DFT results

We ran HSE06-D3(BJ)//r2SCAN+rVV10 with a ωB97M-V cluster correction on the reaction O-H* + O-Ti(OEt)3* → (O)2Ti(OEt)2* + EtOH (later ligand exchange; following O-H* + Ti(OEt)4 → O-Ti(OEt)3* + EtOH; the grafted Ti is bonded to one O of the surface) on a-SiO₂ surface with an areal OH density of 4.1 × 10¹⁴ cm⁻² (1.45 nm² supercell) (remark: r2SCAN+rVV10 missed its lab check on barriers; may be largely strain; one patch of a glass that a learned potential made) and found that its activation barrier is 0.79 eV, its reverse barrier (from the adsorbed products) is 0.67 eV and its overall barrier (largest rise from any state to a later one, desorption included) is 1.11 eV.